DFT results

1. (10-11) AlB2-type ZrB₂ surface, 10.8 Å slab: r2SCAN calculated band gap 0.00 eV
2. Ba₂Ca₂SbBiS (#107): r2SCAN calculated band gap 0.86 eV
3. InS (#166): HSE06+D3 calculated band gap 1.72 eV [experiment: InS (β, orthorhombic, Pnnm): band gap 2.07 eV (indirect)]
4. MgCdSSe (#26): r²SCAN+D4 calculated band gap 2.42 eV
5. CdHg₃Zn₆S₁₀ (#6): M06-SX calculated band gap 1.93 eV
6. MnPdNi4 (P4mm): PBEsol calculated band gap 0.00 eV
7. (010) Cs₂PdBi₂ surface (#63), 15.1 Å slab: HSE12 calculated band gap 1.14 eV
8. Zn₂Sn₂AsP₂Sb (#1): r2SCAN calculated band gap 0.50 eV
9. Sr4Ni3PdIn4 (Pm): r2SCAN calculated band gap 0.00 eV
10. (11-20) ordered PbS₀.₅Te₀.₅ surface (#160), 12.8 Å slab: LDA calculated band gap 1.08 eV
11. VNiSi (#62): HSE06 calculated band gap 0.00 eV
12. HgZn2Te3 (I-4m2), (100) surface, 4.4 Å film: HSE12 calculated band gap 2.64 eV
13. (110) VPt₄Pd₂ surface (#12), 7.0 Å slab: r2SCAN calculated band gap 0.00 eV
14. TiWO₄ (#30): vdW-DF-cx calculated band gap 0.00 eV
15. (001) V₄SbSe₈ surface (#216), 10.2 Å slab: HISS calculated band gap 0.00 eV
16. KAuSeS (#87): SCAN calculated band gap 1.31 eV
17. (100) BaPdSi₃ surface (#107), 8.7 Å slab: AM05 calculated band gap 0.00 eV
18. CsKPdH₂ (#107): HSE06 calculated band gap 1.71 eV
19. (110) Sc₂ZrPd surface (#123), 4.6 Å slab: HISS calculated band gap 0.00 eV
20. FeB-type ZrGe: HISS+SOC calculated band gap 0.00 eV [experiment: band gap 0 eV (metallic, no gap)]
21. (010) In₂SnTeO₈ surface (#65), 10.5 Å slab: HSE12s+SOC calculated band gap 3.12 eV
22. (010) Rb₂MgZn₂Se₄ surface (#12), 6.0 Å slab: PBEsol calculated band gap 0.67 eV
23. Ni₄Cu₃Zn (#139): HISS calculated band gap 0.00 eV
24. MnB2 (C2/m): PBEsol calculated band gap 0.00 eV [experiment: MnB2 (P6/mmm): band gap 0 eV (a metal, no gap)]